Calculated properties

We ran rev-vdW-DF2 on the reaction Si2H6* → 2 SiH3* on Si-terminated tetragonal WSi2(112) precovered with 14.5 Si per nm² (1.24 nm² cell) (remark: this method missed its lab check on clean surfaces' barriers; the surface itself rearranges; the layer rearranges into a lower form than its reference; an adsorbed state may be short-lived; the search may have missed a lower arrangement of the layer) and found that its activation energy (E_a) relative to the adsorbed reactant state is 1.01 eV.

We ran rev-vdW-DF2 on CH3CH2I(ads) → CH3CHI(ads) + H(ads) on Ir(111) at a CH2CHCH2 precoverage of 2.9 nm⁻² (1.03 nm² cell) (remark: this method missed its lab check on clean surfaces' barriers; the layer rearranges into a higher form than its reference, and a lower one may exist) and found that its activation energy (E_a) relative to the adsorbed reactant state is 0.99 eV, its transition-state energy relative to the separately adsorbed products is 1.11 eV and its coverage-induced shift of the transition-state energy from its clean-surface value, both relative to the gas phase is 0.53 eV.

We ran rev-vdW-DF2 on the reaction Hf(CH3)2Cp2* → Hf(cyclo[CCHCHCHCH])(CH3)2(Cp)* + H* on Hf/N-terminated HfN(100) (remark: this method missed its lab check; an adsorbed state has a lower form, perhaps behind a barrier; the saddle has no imaginary mode on a rigid slab) and found that its activation energy (E_a) relative to the adsorbed reactant state is 0.67 eV.

When Si3H8* → SiH3SiHSiH3* + H* over Ni/Si-terminated NiSi(111) carrying 1.9 dmap/nm² (1.54 nm² cell, dmap: 1-dimethylamino-2-propoxide) is calculated with rev-vdW-DF2 (remark: this method missed its lab check on clean surfaces' barriers; an adsorbed state may be short-lived; it may split as it lands; the layer has a lower arrangement that the search missed), the activation energy (E_a) relative to the adsorbed reactant state is 0.20 eV.

We ran RPBE//rev-vdW-DF2 on the reaction iPr-dad* → CH3CH(CH3)NCHCHNC(CH3)CH3* + H* on Ni(111) (iPr-dad: 1,4-diisopropyl-1,4-diazabutadiene) and found that its activation energy (E_a) relative to the adsorbed reactant state is 0.98 eV and its transition-state energy referenced to the vapor-phase reactant is 0.89 eV.

When CH3N(CH3)CH2CHN(CH3)CH3 loss from surface-bound Co(CH3N(CH3)CH2CHN(CH3)CH3), with both fragments remaining adsorbed, on Co/Si-terminated CoSi2(110) is calculated with rev-vdW-DF2 (remark: this method missed its lab check), the activation energy (E_a) relative to the adsorbed reactant state is 0.26 eV.

When the reaction Ti(N(CH3)2)2Cl2* → Ti(CH3NCH2)(N(CH3)2)Cl2* + H* on Al-terminated Al3Ti(110) precovered with 5.0 C2H5 per nm² (1.4 nm² cell) is calculated with optB88-vdW//rev-vdW-DF2 (remark: the same calculation in rev-vdW-DF2 missed its lab check on clean surfaces' barriers; the barrier may be too high, as the path starts above the reactants' lowest state; the program warned about an electronic state; the layer rearranges into a higher form than its reference, and a lower one may exist), the activation energy (E_a) relative to the adsorbed reactant state is 2.19 eV and the transition-state energy referenced to the vapor-phase reactant is 1.45 eV.

We ran r2SCAN+rVV10//rev-vdW-DF2 on the surface reaction CHCNH* → CHCN* + H* over θ-CuAl2(101) (Al/Cu termination) (remark: the same calculation in rev-vdW-DF2 missed its lab check) and found that its activation energy (E_a) relative to the adsorbed reactant state is 1.26 eV.